## Rb4Na2AsP in P-6m2, on the lattice of K4Na2AsP
PBEsol results
lowest q = 0 optical phonon frequency ν_opt (minus sign if imaginary): 52.77 cm^-1